1. Ge3Bi2SeTe5 (R3m): vdW-DF3-opt1 E_form -0.1 eV atom⁻¹
2. Zr2RuPd (Fm-3m): RPA@r2SCAN E_form -0.6 eV atom⁻¹
3. Ba3Mg3Pd3Zn2Cd (Cm): r2SCAN+SOC (remark: doubtful: it includes the strain energy of another functional's geometry) E_form -0.4 eV atom⁻¹
4. MgZn2Te3 (P-3m1): r²SCAN E_form -0.5 eV atom⁻¹
5. CrRu2In (R-3m): HSE06 (remark: not the ground state; doubtful) E_form 0.1 eV atom⁻¹
6. Sr2CaRuSe6 (I4/m): SevenNet-0 (machine-learned potential) E_form -1.2 eV atom⁻¹
7. IrRhIn2 (Pmmm): BLYP (remark: doubtful: it includes the strain energy of another functional's geometry) E_form 0.0 eV atom⁻¹
8. KAg2Cu3P2 (R-3m): HSE06 E_form -0.2 eV atom⁻¹
9. SrAu2AgGe (Imm2): PET-MAD-S 1.6 (machine-learned potential) E_form -0.5 eV atom⁻¹
10. YWN3 (Pm): LDA (remark: doubtful: it includes the strain energy of another functional's geometry) E_form -1.3 eV atom⁻¹
11. Sn2TiTe6 (C2/m): rVV10 E_form -0.3 eV atom⁻¹
12. ZrTiIr (Imma): r²SCAN E_form -0.8 eV atom⁻¹
13. Ti6Mn3TlCd2 (Cmmm): r²SCAN E_form -0.1 eV atom⁻¹
14. CaZr2Ag2 (I4/mmm): r2SCAN+SOC E_form 0.1 eV atom⁻¹
15. Pb5Si3 (Cm): rev-vdW-DF2 E_form 0.5 eV atom⁻¹
16. YNbSe4 (I41/a): r²SCAN E_form -1.2 eV atom⁻¹
17. Ti4CuC2Sb (P-6m2): r²SCAN E_form -0.6 eV atom⁻¹
18. ZrAl (P4/mmm): r²SCAN E_form -0.5 eV atom⁻¹; vs measured: ZrAl (Cmcm): formation enthalpy -85 kJ/mol
19. InGaSe2Te (Cm): rVV10 E_form -0.4 eV atom⁻¹
20. Fr2Au6Se3S (Cm): GGA-PBEsol E_form -0.4 eV atom⁻¹
21. YZn3N3 (P63/mmc): SOGGA11 (remark: doubtful: it includes the strain energy of another functional's geometry) E_form -0.4 eV atom⁻¹
22. Si4GeSn3 (Cm): vdW-DF2 E_form 0.2 eV atom⁻¹
23. Pb2SiS4 (P21/m): vdW-DF2 E_form -0.8 eV atom⁻¹
24. MgNi2Al (P4/mmm): GGA-PBEsol E_form -0.4 eV atom⁻¹